DFT results

PBEsol+DMFT at 600 K with a fixed double counting run on Mg3HfNi8 (R3m, rhombohedral) finished: smaller of the magnetic-ion shares of the valence and conduction band edge states in DMFT, taken as 0 when no gap exists or a wide band sets it = 0.00 %
DFT (r2SCAN) run on Ti2AlB6 (P6/mmm, hexagonal) finished: net magnetic moment μ = 0.00 μB/atom
the RPA on formation and cohesion (on r²SCAN's orbitals) run on Mg3Cd (P63/mmc) finished: RPA cohesive energy = 1.33 eV per atom, formation energy E_f at the RPA level = -0.054 eV per atom; vs expt.: formation enthalpy -22.6 kJ/mol for Mg3Cd (298 K)
DFT (r2SCAN) run on LiI (Fm-3m, cubic), no spin finished: crystal density = 4.07 g cm⁻³, cohesive energy (E_coh) = 2.78 eV per atom; vs expt.: LiI (Fm-3m): density 4.061 g/cm³ (single crystal, 298 K), cohesive energy 536.62 kJ/mol (298.15 K, atomisation enthalpy at 298 K)
DFT (r2SCAN) run on Ca4IrO6 (R-3c) finished: ΔH_f = -2.60 eV per atom
r²SCAN+rVV10 run on Mn2Se3 (C2/m, monoclinic) finished: crystal density = 5.45 g cm⁻³, decomposition energy ΔE_d (compound minus competing phases) = 6 meV/atom, cohesive energy (E_coh) = 3.78 eV per atom, Fermi-level density of states = 0.27 per eV per atom
DFT (r2SCAN) run on Hf2MoIn (P4/mmm, tetragonal) finished: bulk elastic modulus = 132 GPa
hybrid DFT (HSE06) run on AuSiP (R3m) finished: theoretical minimum direct energy gap = 1.65 eV
r²SCAN+rVV10 run on Ba2CdAs2 (Cmc2_1, orthorhombic) finished: bulk elastic modulus = 40 GPa
hybrid DFT (HSE06) run on InSbS4 (P2/m) finished: theoretical band gap = 1.19 eV
DFT (r2SCAN) run on SrSi3 (I4/mmm, tetragonal) finished: crystal density = 3.48 g cm⁻³, decomposition energy ΔE_d (compound minus competing phases) = 157 meV/atom, cohesive energy (E_coh) = 4.11 eV per atom, Fermi-level density of states = 0.29 per eV per atom
DFT (r2SCAN) run on Mn2RhC (P6_3/mmc, hexagonal) finished: bulk elastic modulus = 196 GPa
DFT (r2SCAN) run on Mn2AlSi (I4/mmm, tetragonal), (100) surface plane finished: vacuum work function = 4.49 eV
r²SCAN+rVV10 run on SiTeS (C2/m, monoclinic) finished: theoretical band gap = 1.34 eV
r²SCAN+U+rVV10 run on Mg2VCl6 (C2/m, monoclinic) finished: maximum local moment m_max = 2.50 Bohr magnetons, energy of the lowest non-ferromagnetic order relative to the ferromagnetic state = -1 meV per magnetic atom
DFT (r2SCAN) run on NbFe4Au (F-43m) finished: bulk elastic modulus = 162 GPa